Simulation summary

With DFT-r2SCAN, we obtain for the cesium potassium sodium germanide CsK$_2$NaGe$_9$ in I4mm, tetragonal a volume per atom of 32.0 Å^3/atom.
Experimentally, the interface of HfO2 with MoS2 has a conduction band offset of 1.52 eV (HfO2's edge is the higher, monolayer MoS2). With r²SCAN+rVV10 with HSE06 band edges, we obtain for P63/mmc MoS2(0001) on P42/nmc HfO2(101) a valence band discontinuity ΔE$_v$ (positive if higher in MoS$_2$) of 2.71 eV and a conduction band discontinuity ΔE$_c$ (positive if higher in MoS$_2$) of -2.15 eV.